Computed values

a-In–Ga–Zn–O with cation ratio In:Ga:Zn = 1:3:2, metal atom (of those within 4 Å) whose 1s level changes most at interstitial H (charge +1)
functional: HSE06 ΔSCF on r2SCAN geometries
remark: not checked against measurements; a learned potential made the glass; some sites include a lasting rearrangement of the glass
1σ spread of the Ga 2p core-level binding-energy shift over 15 sites where that atom is Ga: 0.25 eV
1σ spread of the In 3d core-level binding-energy shift over 5 sites where that atom is In: 0.24 eV
1σ spread of the Zn 2p core-level binding-energy shift over 15 sites where that atom is Zn: 0.29 eV